Simulation summary

## Sr2Pt2Si (space group C2/c)
r²SCAN results
energy of formation: -0.96 eV per atom